compound, symmetry, system, method, volume [Å³/atom]
SrLa2Pd9, R-3m, at 4 GPa, PET-MAD-S 1.6 (machine-learned potential), 19